Simulation summary

r²SCAN with half a core hole gives the O atom (of those within 4 Å) whose 1s level changes most at an O vacancy (charge +2) in amorphous indium-gallium oxide (2:1 In:Ga) (remark: such values missed their lab check; a learned potential made the glass; some sites aren't minima in HSE06; some sites include a lasting rearrangement of the glass) a dispersion (1 s.d.) of oxygen K-edge X-ray absorption centroids across 35 sites of 0.35 eV, a centre of gravity of the oxygen K-edge absorption spectrum in the range 528–548 eV (broadened by 1 eV, calibrated to the experimental ZnO peak), mean for the 11 sites with 2 In and 1 Ga nearest neighbours of 538.67 eV, a centre of gravity of the oxygen K-edge absorption spectrum in the range 528–548 eV (broadened by 1 eV, calibrated to the experimental ZnO peak), mean for the 7 sites with 2 In and 2 Ga nearest neighbours of 538.93 eV, a mean O K-edge centroid energy for O bonded to 3 In (5 sites, 528–548 eV window, 1 eV broadening, calibrated against the experimental ZnO peak) of 538.35 eV, a centre of gravity of the oxygen K-edge absorption spectrum in the range 528–548 eV (broadened by 1 eV, calibrated to the experimental ZnO peak), mean for the 6 sites with 3 In and 1 Ga nearest neighbours of 538.47 eV and a centre of gravity of the oxygen K-edge absorption spectrum in the range 528–548 eV (broadened by 1 eV, calibrated to the experimental ZnO peak), mean for the 4 sites with 1 In and 2 Ga nearest neighbours of 539.16 eV.